Simulation summary

Formula	Symmetry	System	Theory	Remark	Result
Si7C2Ge5	C2	-	MACE-MPA-0+D3(BJ) (machine-learned potential)	-	shear modulus (Hill average) 31.94 GPa; Young's modulus (Hill average) 86.34 GPa; Poisson's ratio (Hill average) 0.351; Vickers hardness (empirical estimate) 4.823 GPa
intermetallic MnRuNiGa	F-43m	(110) facet, film thickness 6.2 Å	DFT-r2SCAN	-	work function 4.52 eV
intermetallic MnCo3Al4	P4/mmm	-	DFT-r2SCAN	doubtful	magnetic moment 0.22 μB per atom
NiAs-type TiSe	P63/mmc	(11-20) surface, 6.7 Å film	SevenNet-0 (machine-learned potential)	-	surface energy 0.56 J/m²